crystal & symmetry & functional & result \\
\hline
Sn₇Co₂Ca₆ & C2/m & r2SCAN & largest sphere-integrated spin magnetisation 1.64 μ_B \\
Sr₃Tl₂O₆ & Pbam & r2SCAN & mh* along b 1.1 m_0; mh* (∥ a) 2.2 m_0; hole effective mass along c 2.8 m_0 \\
Li2HgZnF8 & C2/m & r2SCAN & minimum zinc–fluorine bond distance d_min 1.88 angstrom; minimum lithium–fluorine bond distance d_min 1.90 angstrom; minimum mercury–fluorine bond distance d_min 2.01 angstrom \\
CoCaGe₂ & Cmcm & r2SCAN & bulk modulus B0 90 GPa \\
Ba3Zn2In4 & C2/m & r2SCAN & wavelength at the reflectance minimum 470 nm; reflectance at the local minimum of the reflection spectrum 49 % \\
Pd₉Mn₂As & P4/mmm & r2SCAN & product of resistivity and electron mean free path along the least favourable axis 15.4 ×10⁻¹⁶ Ω m²; spin polarization P of the electric current 13 % \\
LaNiAs & I41md & r2SCAN & orbital-resolved DOS at EF for La 5d (eV⁻¹ per La atom) 0.66; orbital-resolved DOS at EF for La 4f (eV⁻¹ per La atom) 0.067; orbital-resolved DOS at EF for Ni 3d (eV⁻¹ per Ni atom) 0.38; orbital-resolved DOS at EF for As 4s (eV⁻¹ per As atom) 0.006; orbital-resolved DOS at EF for As 4p (eV⁻¹ per As atom) 0.21 \\
RuNi₄V & Cmcm & r2SCAN & imaginary part of the dielectric constant due to interband transitions at 3 eV 21; imaginary part of the dielectric constant due to interband transitions at 5 eV 6.6 \\
V₂MgO₄ & P1 & r2SCAN+U & elastic constant C44 64.1 GPa; elastic constant C55 60.9 GPa; elastic constant C66 73.5 GPa; elastic constant C14 19.1 GPa; elastic constant C15 -0.3 GPa; elastic constant C16 1.3 GPa \\
Ni₉Mg₂Y & R3̄m & r2SCAN + SOC & magnetic anisotropy energy density -0.12 MJ/m³; magnetic anisotropy ΔE -0.013 meV per magnetic atom; total spin magnetisation (μ₀M_spin) 0.23 T \\
MgPd8Te2 & P-1 & r2SCAN & number of electrons in occupied 4d states per Pd atom 9.4; normalized first moment of the occupied Pd 4d projected density of states about EF -2.78 eV; number of electrons in occupied 5s states per Te atom 1.7; normalized first moment of the occupied Te 5s projected density of states about EF -12.86 eV; number of electrons in occupied 5p states per Te atom 3.9; normalized first moment of the occupied Te 5p projected density of states about EF -5.32 eV \\
BiMgRb & P4/nmm & HSE06 & calculated energy gap 0.9 eV \\
KCrO₆I & P2₁/c & HSE06 & calculated energy gap 4.1 eV \\
MgHSe & C2/m & HSE06 & calculated min. direct gap 4.20 eV; calculated energy gap including spin-orbit interaction 4.12 eV \\
Li2Ag3PuO6 & C2/m & r2SCAN shifted to the HSE06 gap & refractive index na at 589 nm 3.21; refractive index at 589 nm for light polarized along b 3.27; refractive index at 589 nm normal to the ab plane 3.76 \\
YLa₅Se₆ & C2/m & r2SCAN+rVV10 & DOS at the Fermi level 0.61 per eV per atom \\
Sc4BBr5 & C2/m & r2SCAN & number of electrons in occupied 3d states per Sc atom 1.7; normalized first moment of the occupied Sc 3d projected density of states about EF -2.60 eV; number of electrons in occupied 2p states per B atom 2.9; normalized first moment of the occupied B 2p projected density of states about EF -1.81 eV; number of electrons in occupied 4p states per Br atom 5.4; normalized first moment of the occupied Br 4p projected density of states about EF -5.42 eV \\
Ga₄Au₃Sr₂Sb & P4̄m2 & r2SCAN & volume-normalized absorption cross section of a small nanosphere in water (400–700 nm) 17 μm²/μm³; volume-normalized absorption cross section of a small nanosphere in water (700–1350 nm) 5.0 μm²/μm³ \\
NiCu₂Rb₃Br₈ & P2₁/m & r2SCAN+U+rVV10 & ΔHf -1.1 eV atom⁻¹ \\
SrBaAsCl & R3m & r2SCAN+rVV10 shifted to the HSE06 gap & calculated E_onset − Eg 0.11 eV; direct-transition absorption onset at α = 10 × 10⁴ cm⁻¹ 2.37 eV; direct-transition absorption coefficient α(589 nm) 4.4 per μm; ideal solar cell efficiency for a 0.5 μm thick absorber with direct absorption only 21.8 % \\
Ca2Sc2Si2O & I4/mmm & r2SCAN & main component Vzz of the EFG tensor at Ca 0.21 ×10²¹ V/m²; Ca-site field-gradient asymmetry parameter 0.00; magnitude of the Ca quadrupole coupling constant 0.207 MHz; highest NQR transition frequency for Ca 0.044 MHz; main component Vzz of the EFG tensor at Sc -2.39 ×10²¹ V/m²; Sc-site field-gradient asymmetry parameter 0.56 \\
ZnPdBaSi₂ & I4̄m2 & r2SCAN & Bader volume averaged over Ba sites 23.6 Å³; Bader volume averaged over Pd sites 21.0 Å³; Bader volume averaged over Zn sites 15.4 Å³; Bader volume averaged over Si sites 20.0 Å³ \\
Rh₃Ni₂Cr₃ & Immm & r2SCAN & minimum chromium–nickel bond distance d_min 2.55 angstrom; minimum nickel–rhodium bond distance d_min 2.58 angstrom; minimum chromium–rhodium bond distance d_min 2.61 angstrom \\
Y4RuRh & C2/c & r2SCAN & imaginary part of the dielectric constant due to interband transitions at 3 eV 15; imaginary part of the dielectric constant due to interband transitions at 5 eV 6.1 \\